{"compound": "amorphous Al2O3 with 7.2 OH per nm²", "system": "reaction O-H* + MoF6 → O-MoF5* + HF at a full inhibitor layer of acetic acid (bound by AcOH + OH* → C2H3O2* + H2O; 5.4 per nm²), 1.11 nm² cell", "method": "r2SCAN+rVV10", "remark": "not checked against measurements; from a constrained structure, not a true saddle; one patch of a glass that a learned potential made; the constraint may raise the top; the inhibitors move aside, over an unknown barrier; the reference layer relaxed to a lower form; the slab has a lower form; the true top may be higher", "ETS(inhibited) − ETS(uninhibited), each at its best site [eV]": 2.93}